Computed values

We ran r²SCAN on Si solute atom in the Σ7 (321)/[-111] symmetric tilt GB in face-centred cubic Ir (1 solute atom per 0.83 nm²) (remark: not checked against measurements) and found that its solute energy at the most stable free-surface site on either side of the fracture, relative to substitutional solution in bulk Ir (negative = segregates) is -2.03 eV.

When MoF6 adsorbed on W(110), with half a layer of O in threefold hollows (2×1) (1.13 nm² cell) is calculated with transition-state theory on rev-vdW-DF2//r²SCAN+rVV10 (remark: not checked against measurements; includes a rearrangement of the surface), the Arrhenius activation energy Ea,des for desorption of the intact molecule, T = 250 °C is 1.13 eV, the common logarithm of k_des in s⁻¹ for the molecularly adsorbed species leaving intact at 150 °C is 3.5, the common logarithm of k_des in s⁻¹ for the molecularly adsorbed species leaving intact at 250 °C is 6.1, the common logarithm of k_des in s⁻¹ for the molecularly adsorbed species leaving intact at 350 °C is 7.9 and the common logarithm of k_des in s⁻¹ for the molecularly adsorbed species leaving intact at 450 °C is 9.1.

When interstitial N in wurtzite AlN in P63mc (charge +1, spin 1, about Cs symmetry, nucleus: Al with 4 N at 1.84 to 1.90 Å, 1.9 Å from the atom with the most spin) is calculated with HSE06 (remark: the isotropic part lacks core polarization), the principal ²⁷Al hyperfine coupling of smallest magnitude is 18.6 MHz, the intermediate-magnitude principal component of A(²⁷Al) is 19.0 MHz and the principal ²⁷Al hyperfine coupling of largest magnitude is 32.5 MHz.

When the reaction Ru(tmm)(CO)3 → Ru(tmm)(CO)2* + CO (Ru(tmm)(CO)3 = tricarbonyl(trimethylenemethane)ruthenium) at a full inhibitor layer of acetylacetone (enol) (bound by Hacac + OH* → C5H7O2* + H2O; 3.0 per nm²) on hydroxylated monoclinic ZrO2(-111), with 4.5 bridging OH per nm² (1.33 nm² cell, gas at 10 Pa) is calculated with transition-state theory on optB88-vdW//r²SCAN+rVV10 (remark: not checked against measurements; from a constrained structure, not a true saddle; with estimated vibrations), the decadic logarithm of the rate coefficient in s⁻¹ for reaction out of the adsorbed state at 250 °C is -25.4.

When a 4-atom Cu cluster on fluorinated α-Al2O3(0001), with 15.3 bridging F per nm² (lowest flat-lying form) is calculated with r²SCAN+rVV10, the min. d(Cu–Cu), intracluster is 2.23 Å, the shortest interatomic distance to F in the surface is 2.84 Å, the Σq_Bader over the cluster atoms is 0.09 e, the Hirshfeld-partitioned net spin moment on the supported cluster is 0.0 μB and the adhesion energy of the cluster to the support, without cluster relaxation energy (positive = attractive) is 0.42 eV.

When a C atom (bonded to H, 2 C and Mg; one of 5 alike) of intact adsorbed MgCp2 on clean (111) surface of rhodium (θ = 1.01 nm⁻²) is calculated with PBEsol ΔSCF on r²SCAN+rVV10 geometries (remark: not checked against measurements; partly dissociated, with a bond stretched by over 18%; at best metastable, as a reacted form is lower; a charge-transfer final state, so the main line may lie higher), the core-level C 1s binding-energy shift (relative to C bonded to H, 2 C and Mg in gaseous MgCp2, after adding the adsorbate-free surface's work function) is -0.42 eV.

When the aqueous cleavage of the Ge-Ge bond of GeH2F-GeH3 (a cluster model of germanium) by water (3 further explicit waters, in pure water, associative path) is calculated with ωB97M-V/SMD//B3LYP-D4 (remark: this method missed its lab check; ωB97M-V's barriers for Ge and SiGe are far above those from measured etch rates), the Gibbs free energy barrier at 25 °C (largest rise from the reactants or any preceding minimum) is 149.9 kJ mol⁻¹ and the common logarithm of the transition-state theory (TST) rate per bond per second in pure water at 25 °C is -13.5.

When an O atom (neighbours Ga at 1.86 Å (which has 4 O), Zn at 2.00 Å (4 O), In at 2.23 Å (5 O); H at 2.20 Å; 2.2 Å from the defect) at interstitial H (charge 0; as H on metal; nearest metals Zn at 1.7 Å, Zn at 1.9 Å, In at 2.7 Å, Ga at 3.1 Å and In at 3.3 Å) in a-In–Ga–Zn–O with cation ratio In:Ga:Zn = 3:1:2 is calculated with r²SCAN (remark: a learned potential made the glass; the structure isn't a minimum in HSE06; this form is never the stable one in HSE06), the local s spin magnetization inside the PAW sphere is 0.009 electrons and the p component of the local spin magnetization in the PAW sphere is 0.171 electrons.

We ran r²SCAN+rVV10 on the reaction O-SiH(NMe2)2* + OH → O-Si(NMe2)2* + H2O (hydrogen abstraction by a radical; following O-H* + SiH(NMe2)3 → O-SiH(NMe2)2* + HNMe2; the grafted Si is bonded to one O of the surface) on α-cristobalite SiO₂(101) surface with 4.9 single silanol groups/nm² (cell area 1.63 nm²) and found that its highest occupied orbital energy E_HOMO of the unreacted slab (vacuum level at zero) is -5.45 eV, its E_LUMO of the slab vs. vacuum (before the step) is -1.02 eV, its E_HOMO − E_vac of the slab after the reaction step with any gaseous product removed is -4.43 eV and its vacuum-aligned lowest empty level of the slab after reaction and purge of any gaseous product is -2.25 eV.

When the gas-phase reaction Cu(acac)(C2Me2) → Cu(acac) + butyne (C2Me2: 2-butyne, acac: acetylacetonato, butyne: 2-butyne) is calculated with a collision-limit estimate on ωB97M(2)//PBE0-D3(BJ) (remark: not checked against measurements), the log10 k∞ (s⁻¹), upper bound, 200 °C is -0.4, the log10 k∞ (s⁻¹), upper bound, 300 °C is 3.0 and the log10 k∞ (s⁻¹), upper bound, 400 °C is 5.3.

We ran r²SCAN+rVV10 on HNMe2 adsorbed on aminated monoclinic HfO2(001), with 3.8 bridging NH2 and 3.8 bridging OH per nm² (coverage 0.95 per nm², intact) (remark: the surface is metastable, as it has a lower form) and found that its net Bader charge of the adsorbate is 0.04 e and its vacuum level shift upon adsorption is -0.52 eV.

We ran RPBE on r²SCAN+rVV10 geometries on single Sb atom on freestanding pristine monolayer GaSe (remark: the same calculation in r2SCAN+rVV10 missed its lab check) and found that its depth of the deepest binding site below the free-atom energy (positive if bound) is -0.09 eV and its energy at the penetration transition state, referenced to the free atom is 1.10 eV.

When a magnesium monovacancy complexed with the hydrogen interstitial (V_Mg–Hᵢ) in MgO (magnesium oxide) (most stable geometry for each charge state) is calculated with r²SCAN (remark: not checked against measurements), the minimum eigenvalue of the elastic dipole tensor P(q = -1), electron chemical potential at the VBM (positive for a defect that expands the host) is 0.0 eV, the intermediate principal double-force moment of the defect (elastic dipole, positive = expansive), charge -1, Fermi level at the top of the valence band is 3.6 eV and the maximum principal elastic dipole, charge -1, EF − E_VBM = 0 (positive for expansion) is 3.6 eV.

When a Zn atom (bonded to 5 O; 3.55 Å from the defect) at interstitial H (charge +1; as a hydroxyl; nearest metals Ga at 2.3 Å, In at 2.5 Å, Ga at 2.5 Å, Zn at 2.6 Å and Ga at 2.7 Å) in amorphous InGaZnO₄ generated with a cooling rate of 270 K/ps is calculated with r²SCAN (remark: not checked against measurements; a learned potential made the glass; without the cell's charged background, about 0.2 eV higher per unit of positive charge; with the core hole its sign may differ), the Zn 1s BE shift (initial state only) vs. mean Zn BE of the defect-free film is 0.28 eV and the initial-state Zn 1s core-level shift (CLS) from the same atom's binding energy in the pristine structure is 0.09 eV.

We ran r²SCAN on r²SCAN+rVV10 geometries on a Si atom (in Cl5Si2; bonded to 3 Cl and Si) of reacted Si2Cl6 (split into Cl5Si2 (on Ni) and Cl (on Al and Ni)) on bare NiAl (110) substrate (θ = 1.08 nm⁻²) (remark: other products may be lower) and found that its Bader atomic charge q(Si) in the electronic ground state is 2.05 e, its net Bader charge of the core-ionized silicon atom, core-hole charge included is 1.30 e and its Bader electron gain ΔN of the adsorbate in response to core ionization (overestimates the transferred charge) is 0.73.

When the gas-phase reaction MoF5(NMe2) → MoF5 + NMe2 is calculated with ωB97M-V//PBE0-D3(BJ) (remark: not checked against measurements; unsure, as CCSD(T) disagrees), the ΔH_diss(298 K) of the bond is 179.8 kJ mol⁻¹, the Gibbs free energy of reaction at 298 K and 1 bar is 122 kJ mol⁻¹, the Gibbs free energy of reaction at 500 K and 1 bar is 81 kJ mol⁻¹ and the Gibbs free energy of reaction at 700 K and 1 bar is 42 kJ mol⁻¹.